compound & space group & case & method & remark & result \\
\hline
Ba$_2$AlSnAs & P2$_1$/m & - & DFT (r2SCAN) & doubtful: the gap is so narrow that the bands may be inverted & directionally averaged hole effective mass (harmonic mean) 0.215 m_0 \\
Pt$_4$Cu$_3$ & R3 & under uniaxial strain of -1% in the [1$\bar{1}$00] direction & DFT (r2SCAN) & - & volume per atom 13.8 A^3/atom \\
Bi$_3$S$_4$ & C2/m & - & DFT (LDA) & - & DOS near E$_F$ (about ±0.2 eV) 0.272 states/eV per atom \\
KLaSn2O6 & P4/mmm & +2.4% uniaxial strain along [100] & DFT (PBEsol) & - & volume per atom 13.6 A^3/atom \\
MgHgZn$_2$Te$_4$ & Amm2 & ε$_{biax}$ = -1% in the (010) plane & hybrid DFT (HSE06) & - & calculated direct band gap 1.374 eV; strain energy per atom 1.658 meV per atom; average in-plane normal stress (+ tensile, − compressive) -0.797 GPa \\
MgCd$_3$Se$_4$ & R3m & - & DFT (PBEsol) & - & effective mass of electrons 0.08 m_0 \\
Ca$_3$Mg$_2$Au$_2$P$_4$ & P$\bar{3}$m1 & - & DFT (PBEsol) & - & volume per atom 20.7 A^3/atom \\
Fe$_6$Mn$_5$Ni & Immm & at the lattice parameters of Fe$_6$Pt$_5$Ni & DFT (PBEsol) & doubtful: the run may have ended in a false, metastable or unconverged electronic or spin state & net magnetic moment μ 2.58 μB per atom \\
CoNi$_2$Al & P4/mmm & at the lattice parameters of CoNi$_2$Ga & DFT (PBEsol) & - & ⟨d$_{NN}$⟩ 2.484 angstrom; mean distance between the aluminum site and the 12 closest atoms 2.498 angstrom \\
InAu$_2$Sb & P4/mmm & - & r²SCAN-L & - & volume per atom 23.6 A^3/atom \\
In2AgAu3Sn3 & P3m1 & - & DFT (r2SCAN) & - & cell parameter a 4.667 angstrom; c lattice constant 11.26 angstrom; D$_{calc}$ 10.04 g/cm³; ⟨d$_{NN}$⟩ 2.805 angstrom; minimum first-shell distance around In 2.762 angstrom; longest center-to-vertex distance in the In coordination polyhedron 2.920 angstrom \\
BaRhSbO$_6$ & P$\bar{3}$1c & - & DFT (r2SCAN) & - & E$_f$ -1.73 eV per atom \\